First-principles data

r2SCAN predicts that monoclinic Sr5CuF12 (strontium copper fluoride) (No. 12) has a mass density of 4.30 g/cc, a ΔE vs. competing phases of 12 meV/atom and an E_coh per atom of 5.13 eV per atom.
r2SCAN gives orthorhombic K2CuTaSe4 (potassium copper tantalum selenide) (No. 70) a formation enthalpy of -1.1 eV per atom.
r2SCAN+rVV10 gives rhombohedral Li10Tl2S7 (lithium thallium sulfide) (No. 160) a net spin moment of 0.0 μ_B/atom.
optB86b-vdW gives tetragonal actinium oxybromide (No. 129) a net spin moment of 0.0 μ_B/atom.
r2SCAN gives tetragonal Sr2CoMnO5 (strontium cobalt manganese oxide) (No. 123) a formation enthalpy of -2.3 eV per atom.
r2SCAN predicts that orthorhombic intermetallic YNiIr (No. 74) has a net spin moment of 0.0 μ_B/atom.
r2SCAN+U gives triclinic lithium vanadyl phosphate (No. 1) a largest local moment of 0.74 Bohr magnetons, a volume magnetization μ_0M of 0.00 T and a min(E_non-FM) − E_FM of -1 meV per magnetic atom.
PBE gives tetragonal intermetallic Ti2OsIrCu (No. 107) a volume of 14 Å^3/atom.
r2SCAN+rVV10 predicts that MoKrI3 (P63/mmc) has a calculated direct band gap of 1.94 eV.
r2SCAN predicts that Nb3PdB6 (Pmmn) has a volume of 10 Å^3/atom.
r2SCAN gives tetragonal U2RuN2 (uranium ruthenium nitride) (No. 139) a net spin moment of 0.7 μ_B/atom.
r2SCAN gives orthorhombic GdIrSi (gadolinium iridium silicide) (No. 62) a mass density of 11.50 g/cc, a ΔE vs. competing phases of 10 meV/atom, an E_coh per atom of 6.33 eV per atom and an electronic density of states at the Fermi level N(E_F) of 0.33 per eV per atom.